Calculated properties

In2Al3P4Sb (R3m), (11-20) plane strained biaxially by +1% by HSE -> volume 24.5 Å³ per atom